DFT results

α-aluminium oxide (space group R-3c), C(O), uncharged, 2 unpaired electrons per defect, mean over crystal directions | PBEsol (partly with r2SCAN force constants) + T-matrix and Boltzmann transport (remark: the same calculation in r2SCAN missed its lab check; leaves out scattering by the defect's spin or reorientation) | threshold defect concentration (lowering the lattice thermal conductivity at 300 K by 10%) 1.7e+20 cm⁻³
one Mg adatom at the A step of Ti(0001), the step with a square microfacet | transition-state theory on r2SCAN+rVV10 with PBEsol's prefactor (remark: this method missed its lab check on barriers) | rate per path of hopping along the step's foot (25 °C) 3.6e+09 s⁻¹ | rate per path of hopping along the step's foot (100 °C) 1.4e+10 s⁻¹ | rate per path of hopping along the step's foot (250 °C) 6.6e+10 s⁻¹
anatase cell of 16 TiO2 units with 4 of its Ti sites occupied by Sb and 1 left vacant, most stable configuration found, cell and ions fully relaxed, P1 symmetry, ideal anatase axes (a ≤ b), single-domain response at fixed strain, T = 0 K | LDA (remark: the same calculation in r2SCAN+rVV10 missed its lab check) | permittivity between fields of ±1 MV/cm (along b) 33.4 | polarization induced by 1 MV/cm (along b, in the stiffer sense) 2.86 μC/cm² | energy density stored at 1 MV/cm (along b, in the stiffer sense) 1.43 J/cm³ | polarization induced by 1 MV/cm (along b, in the softer sense) 2.88 μC/cm² | energy density stored at 1 MV/cm (along b, in the softer sense) 1.43 J/cm³
orthorhombic Pt3Ge2 (space group Cmcm) | RPBE (remark: not checked against measurements; the lattice has imaginary phonons at 295 K in one or more functionals) | ballistic conductance per area (across the (111) plane) 0.649 ×10¹⁵ S/m² | ballistic conductance per area (mean over all planes) 0.550 ×10¹⁵ S/m²
bare Co(0001) slab, surface Co atom (bonded to 9 Co, and to 2 C of the adsorbate; 0.2 Å above the adsorbate-free surface's top heavy atom; one of 2 alike) beside intact adsorbed RuCp2, surface coverage 1.19 nm⁻² | r2SCAN ΔSCF on r2SCAN+rVV10 geometries (remark: its lab check passed, but had no case like this; partly dissociated, with a bond stretched by over 18%; its calibration, in a metal, may not carry over; at best metastable, as a reacted form is lower; about the mean of a spin-split line) | core-level Co 2p3/2 binding energy (from the Fermi level, calibrated to one measured line) 778.28 eV
metal-insulator-metal stack (amorphous Ta2O5, TiN(001) electrodes, O excess of 5.2 atoms/nm²), Ti atom (bonded to 1 O at 1.81 Å and 5 N at 2.04 to 2.23 Å; bonded to the added O; in the electrode's outer plane) at interstitial O (1.8 Å into the amorphous Ta2O5 from the electrode's outer plane) in a stack | r²SCAN (remark: one small model of the interface; includes a wider rearrangement of the stack; atoms move off their sites) | Bader charge of Ti (ground state) 2.06 e
hafnium dioxide, recoiling Hf atom, baddeleyite structure, monoclinic, a < b < c, β = 99°, O coordination 7, 192 atoms at 0 K, recoil vector about 3° from [010], angle to nearest bond 38°, passing the O atom 1.6 Å ahead at a distance of 1.3 Å | r2SCAN molecular dynamics (remark: this method missed its lab check in oxides; there may be one vacancy fewer) | threshold displacement energy (for a Frenkel pair, not necessarily of the struck atom) 41.0 eV
a-In-Zn-O (cation ratio In:Zn = 1:3), O atom (neighbours Zn at 1.93 Å (which has 4 O), Zn at 1.94 Å (4 O), Zn at 1.94 Å (4 O), In at 2.26 Å (6 O)), defect-free quenched configuration #5, spectral broadening 1 eV, measured ZnO peak used as the energy calibration standard | r2SCAN with half a core hole (remark: such values missed their lab check; a learned potential made the glass) | onset of the O K-edge absorption (where the cross-section reaches 0.25 Mb) 531.82 eV | centroid of the O K-edge absorption (over 528 to 548 eV) 539.04 eV | peak energy of the O K-edge absorption (1st of 3 peaks) 533.4 eV | peak energy of the O K-edge absorption (2nd of 3 peaks) 538.4 eV | peak energy of the O K-edge absorption (3rd of 3 peaks) 542.6 eV
reaction cyclo[C(CH)CCCHCH]* → cyclo[CCCCHCH]* + CH* on Al-terminated D023-ZrAl3(110) | rev-vdW-DF2 | C-C distance in the transition state (breaking bond) 2.15 Å | magnitude of the transition state's imaginary frequency (rigid slab) 336 cm-1 | net Bader charge on the adsorbate in the transition state -4.19 e | zero-point correction to the forward barrier -0.08 eV
orthorhombic Pca2_1 HfO2:Sr (3.12% of cation sites) with compensating vacancies on 1.56% and additional uncompensated vacancies on 3.12% of the O sites, zero pressure, single Hf31SrO61 SQS realization, uniform (no nucleation or domain walls) switching via Pbcm with through-plane O displacement past the cations | r2SCAN+rVV10 (remark: not checked against measurements) | switching barrier 158.5 meV per formula unit | energy of the reversed state relative to the start, with the dopants left in place 13.8 meV per formula unit | spontaneous polarization (half the charge switched along c) 65.8 μC/cm²
tetragonal (P42/nmc) phase of ZrO2 with cation-site Y on 6.25% of cation sites and anion-site Cl on 3.12% of anion sites, relaxed lattice parameters and positions (zero stress), one Zr30Y2O62Cl2 SQS, no configurational averaging | HSE06 (remark: not checked against measurements; the tetragonal cell is distorted, and is tetragonal only on average) | shortest edge of the pseudocubic cell 5.143 Å | middle edge of the pseudocubic cell 5.157 Å | longest edge of the pseudocubic cell 5.306 Å
Zn2SnO4 (space group P4122), interstitial F, with the pure elements as reservoirs | HSE06 (remark: a lower state may be missing; the guest may have taken a host atom's site; not checked against measurements) | formation energy with Fermi level in mid gap 0.34 eV | most stable charge with Fermi level in mid gap 1 e | formation energy with Fermi level at valence band top (charge +2) -2.33 eV | formation energy with Fermi level at valence band top (charge +1) -1.32 eV